## HfTaCAs [P-6m2]
r2SCAN results
net magnetic moment μ: 0.00 Bohr magnetons per atom

## LiGe2N3 [Cmc21]
r2SCAN results
mass density: 4.86 g/cm^3
energy relative to competing phases: -133 meV per atom
E_coh per atom: 4.40 eV atom⁻¹

## Rb2BeSiO4 [C2]
r2SCAN results
enthalpy of formation: -2.58 eV atom⁻¹

## Sc3Ni3Ga3H2 [P-62m]
r2SCAN results
frequency of the highest optical mode at q = 0 neglecting LO–TO splitting: 1288 cm^-1
frequency of the lowest-lying optical mode: 133 cm^-1
ν(H) for oscillation in unison with its own images: 1136 cm^-1

## PbIBr [P3m1]
rev-vdW-DF2 results
enthalpy of formation: -0.77 eV atom⁻¹

## FrMgF3 [Pm-3m]
r2SCAN results
enthalpy of formation: -3.36 eV atom⁻¹

## BeV2O6 [C2]
r2SCAN results
enthalpy of formation: -2.56 eV atom⁻¹

## ZnO
at 0 K, r2SCAN results
maximum rij^S: 4.06 pm/V
maximum clamped electro-optic figure of merit n³r: 37.6 pm/V
maximum clamped n³r/ε (ε along the applied field): 3.89 pm/V